## C40 CrSi2 (P6222), +4.5% uniaxial strain along [11-20]
DD-r²SCANH results
calculated band gap Eg: 0.7 eV
experiment: unstrained CrSi2 (P6222): band gap 0.3 eV (approximate value)